{"compound": "monoclinic Ta2Zn3O8", "space_group": "C2/c, monoclinic", "system": "Pd substituting for Ta, 1 in every 4 substituted", "method": "HSE", "substitution energy E_sub [eV]": 11.3}
{"compound": "orthorhombic ordered ZnCl1.5Br0.5", "space_group": "Pmm2, orthorhombic", "system": "Al substituting for Zn (next to 2 Br and 2 Cl), 1 in every 8 substituted", "method": "HSE06+D3(BJ)", "remark": "doubtful: it includes the strain energy of another functional's geometry", "substitution energy E_sub [eV]": 1.7}
{"compound": "HfZr3Ta2N6", "space_group": "Cm", "system": "Cl substituting for N (next to 2 Hf, 2 Ta and 2 Zr), 1 in 18", "method": "r2SCAN+rVV10", "remark": "doubtful: it includes the strain energy of another functional's geometry", "substitution energy E_sub [eV]": 4.9}
{"compound": "rhombohedral Mo2VTi2", "space_group": "R-3m, rhombohedral", "system": "Ta substituting for Ti, 1 in every 14 substituted", "method": "PET-OMat-S (machine-learned potential)", "substitution energy E_sub [eV]": 0.1}